DFT results

* CaZn2As2 (P-3m1), Zn on As's site: r2SCAN with HSE06 band edges number of unpaired electrons in the +1 charge state 0.00, number of unpaired electrons in the 0 charge state 1, number of unpaired electrons in the -2 charge state 1, number of unpaired electrons in the -3 charge state 0.00
* monoclinic TiSn$_9$O$_{20}$ (C2/m), Al at the Ti position: r2SCAN with HSE06 band edges (remark: further charges may be stable) number of unpaired electrons in the 0 charge state 1, number of unpaired electrons in the -1 charge state 0.00